Computed values

Q: What does r²SCAN0 give for BaV$_{6}$O$_{11}$ (P6$_{3}$/mmc)?
A: The volume is 10.8 Å³/atom.